Computed values

## InGaZnO4 (amorphous, low density, 5.24 g/cm³), Ga atom (neighbours O at 1.83, 1.84 and 1.85 Å; H at 1.52 Å; nearest metal Ga at 2.97 Å; 1.52 Å from the defect) at an O vacancy holding one H (charge -1; as H on metal; the missing O was bonded to 1 In, 2 Ga and 1 Zn; nearest metals Zn at 1.6 Å, In at 2.0 Å, Ga at 2.3 Å, In at 3.2 Å and Ga at 3.4 Å)
r²SCAN ΔSCF results
remark: not checked against measurements; a learned potential made the glass; it may ionize in a larger cell; metals trap two of the electrons, and in HSE06 such forms are almost never as stable as charge +1; without the cell's charged background, about 0.2 eV higher per unit of positive charge
Ga 2p binding energy relative to the average for gallium in the defect-free film: -0.45 eV